DFT results

Hf2ZrSnSe8, two-dimensional (2D) nanosheet, +0.5% in-plane biaxial strain
functional: PET-OMat-S (machine-learned potential)
energy difference ΔE with respect to the unstrained lattice: 0.469 meV atom⁻¹
average in-plane stress (tensile positive): 0.353 N/m

orthorhombic PtNiGe2 (Pmn2_1), under +1.8% shear between [010] and [001]
functional: GGA-PBEsol
average DOS within approximately ±0.2 eV of the Fermi level: 0.299 states/eV per atom
energy difference ΔE with respect to the unstrained lattice: 1.463 meV atom⁻¹
shear stress σs: 1.771 GPa

orthorhombic Sc2AlN3 (Immm), under biaxial strain of +1% in the (001) plane
functional: MS2
hole effective mass mh* harmonically averaged over directions: 0.415 mₑ
energy difference ΔE with respect to the unstrained lattice: 3.152 meV atom⁻¹
average in-plane normal stress (+ tensile, − compressive): 5.013 GPa

CsCl-type ZrRh
functional: GGA-PBE
average DOS within approximately ±0.2 eV of the Fermi level: 0.968 states/eV per atom
average Fermi velocity: 5.405 10⁵ m/s

ordered W0.5Mo0.5Se2, two-dimensional (2D) nanosheet
functional: GFN1-xTB (tight binding)
me*: 0.58 mₑ

orthorhombic ZrMoO4F2 (Pmmm)
functional: GGA-PBEsol
calculated bandgap energy: 0.00 eV

tetragonal ordered Zr0.6Ti0.4O2 (I4/mmm)
functional: WC
remark: doubtful
me*: 2.16 mₑ

Ta (Im-3m)
functional: GGA-PBEsol
bulk modulus: 209 GPa
experimental value: bulk modulus 200 GPa (bcc)

bcc indium metal, under 1 GPa
functional: GGA-PBE
calculated density: 7.059 g/cm3
average distance from each atom to its closest neighbor: 3.274 Å
minimum distance from In to any other atom: 3.274 Å
experimental value: In (tetragonal, I4/mmm) at ambient pressure: density 7.29 g/cm³ (calculated from X-ray cell)

monoclinic Pt2Ru2GeSi3 (Pm)
functional: GGA-PBE
remark: doubtful
average DOS within approximately ±0.2 eV of the Fermi level: 0.114 states/eV per atom

NaCl-type lanthanum monoantimonide
functional: MS2
average DOS within approximately ±0.2 eV of the Fermi level: 0.127 states/eV per atom

tetragonal scandium orthoarsenate (ScAsO4) (I-4), cell parameters taken from ScPO4
functional: GGA-PBEsol
lowest zone-center optical phonon frequency (negative if imaginary): 69.31 1/cm
average electronic part of the relative permittivity: 2.489
long-wavelength refractive index n∞ averaged over polarisation directions: 1.577
refractive index difference ne − no: -0.013

cubic AlWCo4 (F-43m)
functional: MACE-MPA-0 (machine-learned potential)
mean atomic volume: 11.6 Å^3/atom

Cd4SeTe3 (I-42m)
functional: PBE+D3
me*: 0.05 mₑ

orthorhombic ordered Ge0.5Si0.5O2 (Imm2), under 7.5 GPa
functional: GGA-PBE
me*: 0.60 mₑ

WMoSe2Te2 (P3m1)
functional: HSE
calculated bandgap energy: 0.83 eV

trigonal Fe3Co2Pt (P-3m1)
functional: MACE-MPA-0 (machine-learned potential)
mean atomic volume: 12.6 Å^3/atom

NiAs-type IrSn (P6_3/mmc)
functional: GGA-PBEsol
average DOS within approximately ±0.2 eV of the Fermi level: 0.400 states/eV per atom
average Fermi velocity: 7.431 10⁵ m/s
Drude ħω_p (rms average over x, y and z): 6.286 eV
ωp (basal plane): 6.804 eV
ħω_p,c: 5.096 eV
product of resistivity and electron mean free path, averaged over directions: 11.11 10⁻¹⁶ Ω m²

monoclinic CdZn5S3Se3 (Cm), under biaxial strain of +3% in the (100) plane
functional: GLLB-SC
me*: 0.16 mₑ

Ta3NbWMo3 (Cmm2), +1% biaxial strain in the (001) plane, other dimensions held
functional: GGA-PBE
average DOS within approximately ±0.2 eV of the Fermi level: 0.733 states/eV per atom
energy difference ΔE with respect to the unstrained lattice: 4.506 meV atom⁻¹
average in-plane normal stress (+ tensile, − compressive): 4.783 GPa

tetragonal Ba4PbSn5O15 (P4/mmm)
functional: LDA
mean atomic volume: 13.6 Å^3/atom

cubic NaFe4Sb12 (Im-3), under biaxial strain of +4.5% in the (001) plane
functional: GGA-PBE
calculated density: 6.781 g/cm3
average distance from each atom to its closest neighbor: 2.649 Å
distance from antimony to the closest atom in its first coordination shell: 2.549 Å
maximum first-shell bond length around antimony: 2.661 Å
strain perpendicular to the (001) plane: -1.790 %

tetragonal ordered Hf2Al0.5Ga0.5 (P4/mcc)
functional: GGA-PBE
calculated density: 11.08 g/cm3
average distance from each atom to its closest neighbor: 2.802 Å
unit cell dimension a: 6.774 Å
c: 5.295 Å

orthorhombic B3P2As (Imm2)
functional: HSE06@PBE
calculated bandgap energy: 1.83 eV